Relaxed structures from a DFT study of these cases:
- an O vacancy with added 2 H near the interface of amorphous SiO2 on amorphous InGaZnO4
- an O vacancy near the interface of amorphous SiO2 on amorphous InGaZnO4

They can include metastable forms and reference structures, such as a clean host or a free molecule. Learned potentials proposed many of the starting structures, and made any amorphous part.

A periodic cell (Ga20H2In20O149Si35Zn20, charge +2), relaxed in r2SCAN:
246
Lattice="11 0 0 0 11 0 0 0 26.3236" pbc="T T T"
Si 9.315 10.084 0.124
O 7.639 9.882 0.228
O 6.926 1.858 0.433
O 9.669 0.569 0.524
O 4.848 3.721 0.525
O 1.493 7.472 0.506
Zn 0.489 5.773 0.699
Ga 6.353 0.15 0.766
O 2.28 2.596 0.759
O 2.215 10.54 0.798
In 5.368 5.734 0.881
O 9.37 5.993 1.049
Zn 9.005 2.214 1.135
O 6.604 7.399 1.061
O 9.988 8.974 1.138
H 9.088 5.243 1.603
In 8.47 7.747 1.894
Ga 0.891 8.627 2.005
In 1.94 1.021 2.213
Zn 2.828 3.941 2.162
O 0.891 4.665 2.234
O 6.045 10.757 2.501
O 4.233 5.355 2.631
Ga 10.486 3.453 2.832
O 2.677 8.428 2.832
Zn 4.607 9.361 2.767
O 6.008 2.817 3.12
O 10.874 7.378 3.075
O 0.728 10.206 3.11
O 0.407 1.947 3.3
O 3.508 10.909 3.352
O 3.104 2.522 3.494
Zn 7.827 2.467 3.583
O 8.117 8.579 3.711
Ga 5.51 4.484 3.753
Zn 3.606 6.957 3.757
O 6.996 5.574 3.852
Zn 7.368 10.308 3.941
In 5.02 1.199 4.033
Zn 0.645 5.793 4.042
O 8.576 0.818 4.202
O 5.109 8.151 4.248
Ga 2.222 9.84 4.179
O 10.185 4.396 4.453
In 10.646 0.547 4.69
In 9.909 8.122 4.809
O 2.369 6.04 4.885
Zn 6.784 7.361 4.892
Ga 2.547 2.178 5.241
O 6.103 10.86 5.299
O 1.755 0.513 5.395
O 4.748 4.55 5.423
O 7.266 3.057 5.531
In 8.27 4.911 5.478
O 2.679 8.95 5.688
O 10.675 9.743 5.739
O 8.52 6.93 5.817
O 4.268 1.891 5.935
Zn 4.984 9.259 6.003
O 0.165 6.878 6.052
O 10.106 1.782 6.335
O 1.819 3.545 6.274
Ga 3.137 4.955 6.282
In 7.937 1.213 6.436
Zn 10.822 3.586 6.363
Ga 1.857 7.492 6.495
Ga 5.573 3.449 6.735
O 6.191 7.905 6.952
O 9.444 4.728 7.274
In 2.005 10.431 7.277
O 8.244 10.373 7.302
O 3.024 6.386 7.406
Ga 10.04 6.543 7.542
O 6.125 1.788 7.633
O 6.625 4.857 7.559
Zn 10.097 9.715 7.627
O 4.216 10.114 7.601
Ga 4.491 0.929 7.709
O 3.979 3.893 7.886
Ga 7.526 8.781 7.879
O 2.715 1.26 8.146
O 1.488 8.549 8.107
O 9.219 8.037 8.257
Zn 10.349 1.591 8.403
Zn 5.645 6.586 8.368
O 8.477 2.184 8.463
Ga 2.365 3.017 8.463
O 0.317 10.932 8.471
Ga 7.937 3.997 8.617
O 0.523 3.196 8.759
O 0.398 6.059 8.759
In 2.27 6.957 9.385
Ga 6.762 1.48 9.461
O 4.325 7.632 9.482
O 6.863 9.152 9.572
O 4.987 0.712 9.705
Ga 10.761 4.618 9.697
In 4.763 9.598 9.802
O 6.593 3.319 9.912
Zn 4.801 4.099 9.867
O 8.927 4.923 9.893
Zn 0.893 9.679 10.043
O 3.1 3.028 10.239
O 6.266 6.121 10.375
O 3.471 5.55 10.565
O 2.815 10.128 10.744
O 7.636 0.725 10.877
In 8.342 9.669 10.943
O 10.28 10.4 10.861
In 3.112 1.132 11.017
O 1.358 8.01 11.053
Ga 7.911 5.87 11.192
O 0.518 4.988 11.336
Ga 4.764 6.736 11.306
O 9.749 2.569 11.412
Zn 2.342 4.274 11.532
O 8.938 7.329 11.646
Ga 10.554 0.951 11.86
In 7.722 2.671 11.854
O 1.254 1.65 11.98
O 4.768 8.532 12.005
O 5.679 2.541 12.337
In 0.12 6.938 12.343
Zn 10.54 3.882 12.635
O 7.588 4.676 12.563
In 2.688 8.95 12.73
O 7.575 9.511 12.864
O 3.583 1.137 13.079
O 4.564 5.756 13.055
O 9.902 0.098 13.426
O 2.182 6.897 13.369
Si 5.094 1.569 13.537
O 2.452 4.201 13.457
Ga 5.75 9.226 13.518
O 5.919 0.168 13.646
Zn 8.496 7.907 13.551
O 10.223 5.548 13.654
O 10.389 8.429 13.677
O 1.354 10.194 13.722
Zn 7.893 0.228 13.826
In 5.947 4.259 13.899
Si 3.113 5.658 13.883
In 1.89 2.085 14.009
O 8.202 2.149 14.028
O 10.841 2.726 14.144
Si 10.825 9.921 14.133
O 6.606 7.753 14.367
O 4.067 9.241 14.488
O 5.093 2.569 14.78
Si 9.455 2.601 14.989
Si 9.75 5.512 15.202
O 8.635 6.701 15.404
O 6.355 5.319 15.547
O 3.429 5.676 15.469
O 9.093 4.081 15.554
Si 6.979 6.763 15.611
O 10.389 10.066 15.706
O 2.093 2.091 15.988
O 0.024 5.77 16.148
Si 4.039 9.732 16.055
O 9.725 1.598 16.223
O 5.379 10.617 16.248
O 7.9 10.812 16.382
O 2.736 10.58 16.464
Si 9.507 0.05 16.63
Si 3.596 5.147 16.998
O 6.625 7.462 17.02
Si 2.464 1.051 17.132
O 4.409 3.777 17.071
O 4.186 8.507 17.086
Si 6.521 0.215 17.193
O 6.318 1.81 17.369
O 2.096 4.971 17.612
Si 0.596 5.566 17.631
Si 4.972 2.55 17.923
Si 5.235 7.547 17.852
O 3.789 1.449 18.003
O 4.437 6.155 17.956
O 1.26 0.956 18.214
O 9.886 10.816 18.174
O 0.615 7.037 18.318
O 10.606 4.606 18.497
O 6.524 10.55 18.673
Si 10.905 0.746 19.032
O 10.085 2.123 19.306
O 5.718 8.117 19.306
O 5.386 3.102 19.41
O 2.65 8.203 19.599
Si 1.236 7.421 19.74
Si 10.361 3.634 19.752
Si 5.915 9.643 19.851
O 4.414 10.063 20.323
O 0.243 0.055 20.447
O 3.126 3.907 20.459
Si 4.72 3.868 20.643
O 1.504 6.07 20.584
O 0.238 8.401 20.561
O 0.637 3.593 20.733
O 9.14 4.193 20.714
O 5.172 5.421 20.807
Si 3.381 8.942 20.846
Si 1.826 4.587 21.1
O 6.808 9.78 21.195
Si 0.65 9.777 21.324
O 2.23 9.706 21.69
O 4.094 7.779 21.75
O 5.065 3.113 22.042
Si 5.019 6.486 22.005
Si 8.869 4.014 22.279
O 6.539 6.962 22.286
O 7.647 3.024 22.584
O 1.98 4.708 22.711
O 10.884 9.88 22.731
Si 6.796 10.378 22.711
O 6.1 0.841 22.785
O 8.952 8.099 22.84
Si 6.178 2.43 22.967
O 10.186 3.478 23.07
O 8.569 5.456 23.086
O 8.366 10.67 23.085
Si 7.854 6.981 23.156
O 4.421 5.69 23.325
Si 9.482 9.55 23.398
O 6.161 9.352 23.769
Si 2.992 5.133 23.881
O 5.944 2.818 24.529
Si 10.689 3.39 24.591
O 2.322 6.383 24.7
O 0.935 2.434 24.808
O 3.117 3.808 24.827
O 7.545 7.015 24.769
H 8.925 2.017 24.968
O 9.733 9.527 24.99
O 3.148 1.008 25.136
O 2.853 9.123 25.105
O 10.733 4.852 25.334
O 9.307 2.808 25.38
In 8.678 5.382 25.407
Si 2.441 2.46 25.471
In 6.083 8.494 25.602
Si 2.72 7.601 25.705
Si 3.235 10.534 25.884
Si 6.15 3.163 26.09
O 4.266 7.265 26.187
O 7.12 4.482 26.318
O 4.854 10.31 26.302

A periodic cell (Ga20H2In20O149Si35Zn20, charge +2), relaxed in r2SCAN:
246
Lattice="11 0 0 0 11 0 0 0 26.3236" pbc="T T T"
O 4.866 10.295 0.032
Si 9.334 10.048 0.146
O 7.654 9.868 0.231
O 7.022 1.839 0.397
O 9.702 0.535 0.534
O 1.522 7.486 0.512
Ga 6.394 0.139 0.738
O 5.011 3.533 0.712
Zn 0.389 5.847 0.729
O 2.292 2.635 0.791
In 5.398 5.694 0.815
O 2.215 10.556 0.811
O 9.459 5.963 1.03
O 6.639 7.345 1.065
Zn 9.052 2.18 1.156
O 10.011 8.97 1.175
In 8.573 7.553 1.916
Ga 0.873 8.669 1.969
H 5.609 2.993 2.089
In 1.927 1.052 2.208
Zn 2.728 3.994 2.233
O 0.868 4.704 2.27
O 6.042 10.857 2.498
O 4.229 5.378 2.586
Zn 4.599 9.403 2.718
Ga 10.454 3.535 2.847
O 2.672 8.476 2.814
O 5.968 2.912 3.039
O 10.901 7.425 3.104
O 0.724 10.254 3.108
O 0.413 2.02 3.301
O 3.507 10.935 3.357
O 3.143 2.546 3.499
Zn 7.969 2.539 3.504
Zn 3.58 7.009 3.724
O 8.118 8.552 3.661
Ga 5.468 4.63 3.794
O 6.976 5.631 3.897
Zn 7.391 10.294 3.861
In 5.025 1.18 4.066
Zn 0.627 5.836 4.053
O 8.568 0.813 4.164
O 5.098 8.197 4.227
Ga 2.215 9.858 4.163
O 10.152 4.443 4.481
In 10.643 0.576 4.655
In 9.901 8.161 4.806
O 2.38 6.048 4.854
Zn 6.8 7.428 4.876
Ga 2.54 2.201 5.23
O 6.149 10.86 5.279
O 1.746 0.542 5.389
O 7.234 3.041 5.365
O 4.71 4.545 5.432
In 8.216 4.928 5.524
O 2.654 8.976 5.682
O 10.633 9.79 5.746
O 8.533 6.956 5.84
O 4.264 1.901 5.928
O 0.17 6.912 6.05
Zn 4.978 9.269 5.988
O 10.078 1.808 6.3
O 1.807 3.561 6.266
Zn 10.803 3.612 6.319
Ga 3.097 4.985 6.274
In 7.913 1.211 6.361
Ga 1.842 7.535 6.516
Ga 5.524 3.445 6.744
O 6.188 7.915 6.947
O 9.443 4.743 7.278
In 1.991 10.462 7.266
O 3.004 6.409 7.402
O 8.201 10.426 7.362
O 6.652 4.831 7.485
Ga 10.018 6.576 7.52
O 6.128 1.803 7.592
Zn 10.063 9.771 7.633
O 4.212 10.119 7.58
Ga 4.498 0.927 7.725
O 3.969 3.916 7.889
Ga 7.517 8.8 7.886
O 2.722 1.277 8.138
O 1.494 8.585 8.127
O 9.216 8.074 8.259
Zn 10.341 1.623 8.365
O 8.469 2.194 8.428
Zn 5.636 6.619 8.372
Ga 2.36 3.03 8.467
O 0.311 10.968 8.463
Ga 7.936 3.998 8.606
O 0.522 3.215 8.758
O 0.377 6.092 8.75
Ga 6.796 1.475 9.418
In 2.254 6.965 9.392
O 4.308 7.637 9.483
O 6.848 9.114 9.588
O 5.008 0.713 9.674
Ga 10.749 4.644 9.678
In 4.76 9.601 9.806
O 6.59 3.313 9.885
Zn 4.801 4.097 9.888
O 8.913 4.93 9.884
Zn 0.888 9.679 10.027
O 3.101 3.029 10.241
O 6.24 6.096 10.355
O 3.449 5.551 10.563
O 2.817 10.133 10.732
O 7.639 0.713 10.849
In 8.338 9.656 10.945
O 10.276 10.389 10.852
In 3.098 1.134 11.015
O 1.352 8.016 11.062
Ga 7.893 5.862 11.184
O 0.496 4.992 11.328
Ga 4.746 6.731 11.304
O 9.732 2.564 11.408
Zn 2.319 4.271 11.527
O 8.919 7.319 11.647
Ga 10.54 0.945 11.847
In 7.706 2.649 11.847
O 1.24 1.649 11.97
O 4.759 8.525 12.001
O 5.662 2.526 12.316
In 0.114 6.934 12.35
O 7.573 4.662 12.547
Zn 10.516 3.882 12.63
In 2.681 8.945 12.733
O 7.57 9.507 12.867
O 4.553 5.744 13.047
O 3.569 1.128 13.073
O 9.891 0.093 13.416
O 2.438 4.191 13.448
O 2.175 6.888 13.368
Si 5.082 1.56 13.525
Ga 5.743 9.217 13.517
O 5.907 0.16 13.638
Zn 8.487 7.898 13.553
O 10.229 5.543 13.671
O 10.379 8.427 13.672
O 1.344 10.194 13.713
Zn 7.882 0.216 13.846
In 5.941 4.25 13.894
Si 3.103 5.645 13.88
In 1.872 2.075 14.005
O 8.187 2.14 14.024
O 10.825 2.72 14.137
Si 10.816 9.92 14.127
O 6.594 7.737 14.354
O 4.06 9.228 14.485
O 5.089 2.561 14.766
Si 9.441 2.594 14.985
Si 9.741 5.505 15.216
O 8.623 6.695 15.4
O 9.075 4.073 15.548
O 6.349 5.307 15.54
O 3.419 5.654 15.465
Si 6.966 6.753 15.605
O 10.385 10.066 15.699
O 2.09 2.08 15.98
Si 4.03 9.714 16.055
O 9.713 1.592 16.219
O 10.993 5.756 16.189
O 5.379 10.586 16.25
O 7.896 10.799 16.38
O 2.731 10.57 16.453
Si 9.502 0.043 16.632
Si 3.583 5.121 16.994
O 6.602 7.454 17.008
Si 2.458 1.039 17.125
O 4.404 3.755 17.06
O 4.162 8.486 17.083
Si 6.516 0.19 17.2
O 6.309 1.785 17.37
O 2.084 4.938 17.607
Si 0.585 5.535 17.665
Si 5.215 7.527 17.847
Si 4.966 2.533 17.923
O 4.423 6.132 17.949
O 3.782 1.433 17.999
O 1.252 0.942 18.201
O 9.883 10.805 18.174
O 0.623 6.997 18.365
O 10.607 4.574 18.543
O 6.523 10.522 18.677
Si 10.91 0.722 19.039
O 10.095 2.094 19.334
O 5.708 8.088 19.298
O 5.38 3.094 19.404
O 2.658 8.161 19.635
Si 10.359 3.601 19.801
Si 1.241 7.387 19.788
Si 5.919 9.607 19.856
O 4.422 10.034 20.336
O 0.269 0.02 20.441
O 3.117 3.9 20.44
Si 4.71 3.855 20.64
O 0.244 8.376 20.596
O 1.497 6.046 20.654
O 0.634 3.569 20.783
O 9.125 4.135 20.755
O 5.172 5.403 20.819
Si 3.393 8.915 20.873
Si 1.834 4.555 21.139
O 6.824 9.711 21.195
Si 0.662 9.757 21.346
O 2.242 9.681 21.715
O 4.122 7.76 21.775
O 5.036 3.085 22.033
Si 5.051 6.468 22.021
Si 8.858 3.985 22.329
O 6.575 6.936 22.282
O 6.109 0.804 22.683
O 7.603 3.038 22.652
O 2.041 4.636 22.749
O 10.888 9.886 22.747
Si 6.797 10.337 22.702
O 8.981 8.075 22.836
Si 6.145 2.379 22.945
O 10.164 3.401 23.102
O 8.609 5.44 23.104
O 8.36 10.63 23.101
Si 7.891 6.947 23.159
O 4.464 5.675 23.348
Si 9.49 9.523 23.412
O 6.126 9.365 23.788
Si 3.027 5.144 23.909
O 5.82 2.648 24.523
Si 10.728 3.399 24.605
O 2.341 6.424 24.659
O 1.008 2.467 24.79
O 7.563 7.027 24.76
O 3.192 3.87 24.936
O 9.743 9.493 25.006
H 9.09 1.936 25.099
O 2.883 9.137 25.127
O 3.192 1.036 25.189
O 10.792 4.868 25.287
Si 2.48 2.494 25.504
O 9.403 2.778 25.466
In 8.745 5.459 25.518
In 6.133 8.46 25.608
Si 2.735 7.606 25.704
Si 3.256 10.546 25.909
Si 6.198 3.093 26.012
O 7.022 4.503 26.054
O 4.283 7.236 26.178

A periodic cell (Ga20H2In20O149Si35Zn20, charge +4), relaxed in HSE06:
246
Lattice="11 0 0 0 11 0 0 0 26.3236" pbc="T T T"
Si 9.458 9.806 -0.002
O 10.165 0.203 0.149
O 7.806 9.934 0.217
O 6.918 1.937 0.334
O 1.624 7.603 0.41
Ga 6.485 0.228 0.61
O 2.383 2.508 0.596
O 4.826 3.79 0.552
In 5.535 5.774 0.847
O 2.99 10.614 0.972
O 6.949 7.261 1.093
O 9.979 8.699 1.129
O 9.598 5.459 1.339
Zn 9.694 1.504 1.363
O 1.46 5.043 1.711
Zn 3.165 4.006 1.809
Ga 0.644 8.359 1.897
In 1.951 1.194 2.098
In 8.704 7.247 2.187
O 5.878 0.011 2.327
Ga 10.866 4.329 2.256
O 0.039 2.491 2.37
Zn 4.252 9.816 2.355
O 4.411 5.589 2.628
O 2.126 8.541 2.912
O 0.634 10.752 2.946
O 8.744 1.086 3.007
O 6.121 3.223 3.228
O 3.051 2.718 3.34
O 10.557 7.471 3.327
Zn 3.351 7.069 3.441
Zn 7.463 10.653 3.494
O 3.376 0.125 3.581
O 8.018 8.773 3.639
In 4.984 1.522 3.779
O 4.673 8.522 3.762
Ga 5.586 4.824 3.895
O 10.367 4.715 4.04
Ga 1.952 10.029 4.041
Zn 7.761 2.549 4.054
O 7.052 5.988 4.131
In 10.458 0.965 4.282
Zn 6.381 7.835 4.278
H 10.216 3.925 4.592
Zn 0.489 6.172 4.599
O 6.709 0.902 4.821
O 2.317 6.432 4.942
In 9.63 8.523 4.982
Ga 2.542 2.54 5.135
O 1.361 1.152 5.251
O 9.453 2.378 5.443
O 4.659 4.878 5.499
O 10.531 10.221 5.6
Zn 4.337 9.076 5.726
O 2.337 9.371 5.709
O 4.244 2.055 5.817
O 7.011 3.59 5.889
In 7.575 5.65 6.173
O 10.988 7.324 6.241
O 5.843 7.959 6.197
O 1.908 3.825 6.275
Ga 3.031 5.337 6.293
O 8.407 7.635 6.477
In 7.646 1.518 6.636
Ga 5.318 3.573 6.738
Ga 1.652 7.962 6.754
O 7.91 10.453 6.816
In 1.319 10.967 7.022
Zn 10.342 2.776 7.18
Ga 7.065 8.896 7.188
O 4.536 10.16 7.34
Ga 4.374 0.952 7.478
O 2.733 6.697 7.512
Zn 9.672 10.187 7.544
O 9.118 5.312 7.601
O 5.892 1.964 7.809
Ga 9.893 7.028 7.827
O 10.628 0.831 7.904
O 2.616 1.321 7.945
O 3.897 4.096 7.929
O 6.433 5.219 7.967
O 8.614 2.616 8.199
O 1.39 9.185 8.162
Ga 2.289 3.124 8.287
O 0.494 3.474 8.621
O 9.511 8.643 8.719
Ga 7.829 4.193 8.764
Zn 5.932 6.839 8.938
O 0.278 6.381 8.974
O 6.64 8.713 8.991
In 4.521 9.539 9.414
Zn 9.583 1.304 9.518
In 2.292 6.791 9.581
O 4.736 0.573 9.658
Ga 10.702 4.784 9.654
O 4.247 7.577 9.687
O 7.837 0.402 9.757
Ga 6.346 1.434 9.785
Zn 4.726 4.082 9.763
O 6.547 3.306 10.039
O 3.03 2.918 10.123
Zn 0.883 9.448 10.06
O 8.91 4.691 10.219
In 8.384 9.407 10.334
O 10.42 10.578 10.612
O 3.545 5.44 10.695
O 2.765 10 10.732
O 6.372 6.243 10.782
In 3.016 1.007 10.915
O 1.395 7.873 11.185
O 0.566 4.841 11.306
O 9.728 2.221 11.363
Zn 2.378 4.086 11.527
Ga 8.003 5.799 11.458
Ga 4.759 6.625 11.576
O 9.172 7.148 11.662
O 6.196 1.492 11.856
Ga 10.711 0.735 12.03
In 7.834 2.759 11.959
O 1.325 1.6 12.06
O 7.685 9.502 12.249
O 4.695 8.347 12.278
In 0.194 6.735 12.475
Zn 10.771 3.666 12.631
O 7.533 4.592 12.766
In 2.689 8.821 12.792
O 3.765 0.986 12.896
Si 5.337 1.204 13.241
O 4.577 5.578 13.197
Zn 8.606 8.136 13.28
O 2.201 6.718 13.441
O 9.974 10.827 13.449
Zn 7.97 0.013 13.465
O 2.46 4.03 13.469
O 10.284 5.304 13.689
Ga 5.636 9.016 13.748
O 10.487 8.262 13.781
O 1.414 10.097 13.791
O 6.022 10.834 13.811
O 8.313 1.906 13.911
In 2.062 1.905 14.028
Si 3.1 5.474 13.968
O 10.898 2.461 14.1
O 5.436 2.449 14.219
In 6.019 4.326 14.195
Si 10.914 9.741 14.268
O 6.983 7.905 14.419
O 4.021 9.051 14.699
Si 9.501 2.381 14.949
Si 9.829 5.287 15.254
O 9.079 3.862 15.469
O 3.457 5.484 15.528
O 8.82 6.525 15.567
O 6.38 5.539 15.653
Si 7.235 6.864 15.711
O 10.451 9.916 15.804
O 2.322 1.913 15.957
O 9.74 1.416 16.201
O 0.143 5.381 16.175
Si 4.051 9.576 16.255
O 5.388 10.473 16.365
O 7.951 10.622 16.532
O 2.745 10.413 16.658
Si 9.541 10.897 16.722
O 4.561 3.617 16.969
Si 3.726 4.996 17.059
O 6.765 7.573 17.071
Si 2.533 0.938 17.203
Si 6.567 0.057 17.281
O 4.245 8.346 17.255
O 6.366 1.666 17.379
O 2.246 4.817 17.705
Si 0.715 5.361 17.681
O 4.661 5.979 17.949
Si 5.381 7.423 17.932
Si 5.045 2.426 17.951
O 3.839 1.363 18.068
O 1.275 0.997 18.197
O 0.712 6.89 18.224
O 9.988 10.723 18.248
O 10.741 4.449 18.604
O 6.536 10.442 18.766
Si 10.995 0.669 19.099
O 10.149 2.006 19.421
O 5.401 3.031 19.408
O 5.853 7.954 19.395
O 2.729 7.996 19.616
Si 1.259 7.318 19.674
Si 10.427 3.512 19.877
Si 5.984 9.495 19.933
O 0.278 8.359 20.421
O 4.469 9.857 20.382
O 3.148 3.917 20.466
O 1.395 5.971 20.546
O 0.454 10.976 20.472
Si 4.726 3.72 20.683
O 9.163 4.04 20.773
O 0.675 3.495 20.901
O 5.318 5.207 20.925
Si 3.451 8.715 20.878
Si 1.842 4.557 21.13
O 6.896 9.691 21.239
Si 0.743 9.64 21.308
O 2.296 9.451 21.73
O 4.189 7.561 21.765
O 4.938 2.811 22.008
Si 5.167 6.323 22.067
Si 8.811 3.828 22.321
O 6.663 6.785 22.386
O 7.49 2.962 22.539
O 2.059 4.829 22.716
O 9.06 7.876 22.715
O 10.958 9.7 22.705
Si 6.906 10.23 22.768
O 6.189 0.676 22.934
Si 6.095 2.275 22.983
O 10.011 3.093 23.142
O 8.668 5.248 23.141
O 8.481 10.468 23.135
Si 8.02 6.761 23.199
Si 9.564 9.293 23.339
O 4.559 5.58 23.414
O 6.303 9.13 23.759
Si 3.108 5.078 23.882
O 5.763 2.761 24.501
Si 10.671 3.21 24.583
O 0.962 2.296 24.713
O 3.121 3.722 24.76
O 7.82 6.89 24.828
O 2.525 6.307 24.862
O 9.758 9.06 24.934
O 3.215 0.925 24.987
O 10.834 4.759 25.12
O 3.008 9.167 25.073
Si 2.469 2.34 25.318
H 8.835 2.128 25.39
In 6.451 8.429 25.628
O 9.459 2.8 25.693
In 8.842 5.27 25.705
Si 2.933 7.687 25.727
Si 3.566 10.543 25.778
Si 6.086 3.178 26.021
O 5.184 10.319 25.986
O 7.006 4.532 26.111
Zn 1.086 5.697 26.271
O 4.455 7.375 26.268

A periodic cell (Ga20H2In20O149Si35Zn20, charge +3, net moment 1 μB), relaxed in HSE06:
246
Lattice="11 0 0 0 11 0 0 0 26.3236" pbc="T T T"
O 7.724 9.958 0.171
Zn 0.567 5.951 0.379
O 6.931 1.899 0.47
O 1.688 7.597 0.509
Ga 6.368 0.179 0.65
O 4.883 3.795 0.571
O 2.361 2.568 0.665
O 2.283 10.494 0.789
In 5.592 5.814 0.897
O 9.667 6.127 0.896
O 10.187 9.297 1.042
O 6.844 7.452 1.075
Zn 9.05 1.792 1.26
In 8.855 7.792 1.714
Ga 1.084 8.957 1.793
Zn 3.2 3.953 1.888
O 1.201 4.888 2.023
In 2.131 1.114 2.169
Ga 10.82 3.636 2.322
O 6.044 10.834 2.404
O 4.409 5.512 2.63
Zn 4.633 9.532 2.767
O 2.777 8.601 2.877
O 0.002 7.691 2.987
O 8.894 1.151 3.063
O 0.615 2.208 3.125
H 8.917 4.92 3.114
O 0.859 10.43 3.052
O 6.293 3.05 3.233
O 3.325 2.663 3.418
O 8.312 8.814 3.437
O 3.605 0.087 3.452
O 9.472 4.246 3.526
Zn 1.101 6.208 3.46
Zn 7.692 10.648 3.516
Zn 3.761 7.078 3.706
Ga 5.568 4.602 3.842
In 5.228 1.405 3.912
O 6.974 5.765 4.047
Zn 8.114 2.75 4.092
Ga 2.279 10.01 4.196
O 5.144 8.362 4.335
In 10.63 0.796 4.371
Zn 6.954 7.709 4.447
In 9.979 8.312 4.736
O 2.392 6.292 4.841
O 6.786 0.519 4.972
Ga 2.647 2.301 5.132
O 1.665 0.729 5.307
O 4.682 4.662 5.474
O 9.576 2.066 5.649
O 8.437 7.337 5.734
O 10.544 10.069 5.653
O 7.108 3.338 5.838
O 2.582 9.171 5.783
O 4.347 1.88 5.894
In 7.703 5.402 6.005
O 0.11 7.193 6.126
O 1.918 3.582 6.239
Ga 3.019 5.093 6.198
Zn 4.765 8.858 6.198
In 7.752 1.35 6.635
Ga 1.793 7.691 6.576
Ga 5.421 3.462 6.789
Zn 10.236 3.237 7.041
O 6.132 7.766 7.133
In 1.543 10.672 7.182
O 9.318 5.046 7.292
O 2.861 6.463 7.414
O 7.982 10.471 7.424
Zn 9.823 9.918 7.505
Ga 4.431 0.868 7.587
Ga 10.035 6.761 7.582
O 4.484 10.07 7.618
O 6.5 4.952 7.784
O 5.994 1.834 7.882
O 3.926 3.92 7.931
Ga 7.386 8.826 7.938
O 2.656 1.222 8.022
O 1.492 8.779 8.205
O 8.713 2.489 8.262
Ga 2.271 3.015 8.289
O 9.139 8.2 8.313
O 10.964 0.118 8.5
O 0.464 3.366 8.607
Zn 5.659 6.613 8.618
Ga 7.77 3.994 8.784
O 0.294 6.25 8.871
In 2.209 6.964 9.439
Zn 9.625 1.208 9.496
Ga 10.716 4.706 9.647
O 4.218 7.585 9.591
O 6.736 9.078 9.676
O 4.699 0.617 9.805
Ga 6.287 1.481 9.848
Zn 4.629 4.072 9.804
In 4.625 9.548 9.768
O 6.479 3.337 10.029
O 8.882 4.816 10.029
Zn 0.803 9.596 10.017
O 2.926 2.943 10.167
O 7.855 0.731 10.409
O 6.257 6.168 10.54
O 3.433 5.503 10.613
O 2.681 10.05 10.799
In 8.273 9.601 10.935
O 10.231 10.386 10.938
In 2.949 1.062 11.005
O 1.286 7.93 11.129
O 0.468 4.899 11.32
Ga 7.894 5.821 11.29
O 9.779 2.3 11.427
Ga 4.7 6.695 11.395
Zn 2.296 4.203 11.505
O 8.938 7.259 11.719
O 5.907 1.8 11.977
In 7.814 2.577 11.971
O 1.236 1.578 12.125
O 4.688 8.464 12.102
Ga 10.613 0.759 12.168
In 0.095 6.829 12.414
Zn 10.648 3.729 12.627
O 7.521 4.548 12.597
In 2.638 8.871 12.77
O 7.514 9.504 12.844
O 3.614 1.071 13.017
O 4.536 5.699 13.103
Si 5.172 1.376 13.369
O 2.425 4.126 13.447
O 2.15 6.802 13.416
Zn 8.489 7.923 13.565
Ga 5.701 9.116 13.593
O 9.855 10.899 13.616
O 10.194 5.396 13.658
O 10.386 8.277 13.814
O 1.311 10.076 13.793
O 5.869 0.016 13.902
Si 3.08 5.571 13.92
O 8.251 2.013 14.043
In 5.987 4.396 14.004
Zn 7.839 0.077 14.112
In 1.997 2.049 14.071
O 10.856 2.571 14.141
Si 10.829 9.749 14.304
O 5.226 2.602 14.385
O 6.696 7.708 14.437
O 4.033 9.11 14.566
Si 9.489 2.485 15.02
Si 9.786 5.395 15.23
O 3.458 5.539 15.483
O 8.702 6.593 15.494
O 9.119 3.961 15.571
O 6.395 5.324 15.682
Si 7.073 6.745 15.719
O 10.415 9.909 15.871
O 2.165 1.961 16.02
O 0.105 5.617 16.115
Si 4.023 9.578 16.137
O 9.755 1.473 16.239
O 5.373 10.43 16.375
O 7.903 10.74 16.378
O 2.739 10.447 16.547
Si 9.515 10.95 16.717
O 4.43 3.628 17.018
Si 3.65 5.029 17.02
O 6.681 7.469 17.093
O 4.165 8.319 17.117
Si 6.521 0.096 17.249
Si 2.467 0.925 17.19
O 6.277 1.688 17.368
O 2.153 4.886 17.633
Si 0.65 5.482 17.623
Si 5.268 7.44 17.904
Si 4.956 2.444 17.966
O 4.549 6.001 17.958
O 3.768 1.353 18.071
O 1.217 0.846 18.203
O 0.668 6.972 18.252
O 9.825 10.771 18.271
O 10.635 4.551 18.477
O 6.608 10.458 18.722
Si 10.893 0.698 19.085
O 10.112 2.091 19.307
O 5.731 8.038 19.343
O 5.363 3.033 19.421
O 2.684 8.137 19.56
Si 1.26 7.378 19.685
Si 10.378 3.604 19.754
Si 5.938 9.567 19.884
O 4.426 9.998 20.287
O 0.265 0.032 20.494
O 3.146 3.88 20.524
O 1.506 6.037 20.545
O 0.261 8.385 20.458
O 0.666 3.575 20.712
Si 4.739 3.8 20.683
O 9.139 4.146 20.675
O 5.226 5.342 20.807
Si 3.405 8.868 20.816
Si 1.833 4.576 21.114
O 6.795 9.731 21.228
Si 0.681 9.71 21.3
O 4.118 7.707 21.711
O 2.257 9.629 21.656
Si 5.052 6.425 21.986
O 5.088 3.026 22.061
Si 8.886 3.939 22.248
O 6.552 6.904 22.293
O 7.662 2.953 22.54
O 1.963 4.761 22.722
O 8.962 7.962 22.701
O 10.924 9.73 22.71
Si 6.836 10.334 22.736
O 6.158 0.796 22.87
Si 6.22 2.389 23.003
O 10.234 3.398 22.961
O 8.427 10.556 23.028
O 8.58 5.351 23.057
Si 7.892 6.85 23.125
O 4.437 5.642 23.296
Si 9.491 9.382 23.292
O 6.198 9.323 23.796
Si 3.026 5.097 23.873
Si 10.724 3.423 24.487
O 5.967 2.832 24.555
O 0.946 2.427 24.742
O 7.615 6.932 24.735
O 3.172 3.734 24.753
O 2.445 6.322 24.803
O 9.675 9.241 24.892
O 2.953 9.102 25.037
O 3.123 0.946 25.069
O 10.86 4.928 25.102
H 9.261 1.977 25.325
O 9.369 2.963 25.331
Si 2.443 2.412 25.367
In 8.801 5.363 25.521
In 6.277 8.451 25.592
Si 2.894 7.608 25.696
Si 3.291 10.502 25.822
Si 6.184 3.202 26.109
O 9.698 0.669 26.203
O 4.438 7.299 26.183
Si 9.377 10.12 26.201
O 7.126 4.532 26.319
O 4.885 10.33 26.259
